Calculated properties

compound, symmetry, theory, density of states within about 0.2 eV of the Fermi level [states/eV per atom], mean Fermi velocity [10⁵ m/s]
hexagonal hafnium diphosphide, P6/mmm, PBEsol, 0.636, 7.250